DFT results

When F (space group P21/c) is calculated with rev-vdW-DF2 (remark: doubtful), the V/N is 15 A^3/atom.

When AgInAl2Te4 (space group I-4) is calculated with PBEsol, the V/N is 29 A^3/atom.